formula, space group, case, method, remark, smallest-magnitude principal value of the ¹³C hyperfine tensor [MHz], intermediate-magnitude principal value of the ¹³C hyperfine tensor [MHz], largest-magnitude principal component of the carbon-13 HFC tensor [MHz], part of the ¹³C hyperfine constant a_iso due to core-electron spin polarization [MHz]
3C-SiC, F-43m, "interstitial Si, 3C polytype, charge +1, spin 1/2, about Cs symmetry, nucleus: C with 4 Si at 1.75 to 1.93 Å, 1.75 Å from the atom with the most spin", HSE06, this charge is never the stable one; the state is in doubt, 12.2, 12.4, 20.8, -1.82